Computed values

ZnCr2Se2S2 (F-43m) by r2SCAN + spin-orbit coupling → orbital moments (spins along c, Cr) -0.009 μB, orbital moments (spins along c, Se) 0.004 μB, orbital moments (spins along a, Cr) -0.009 μB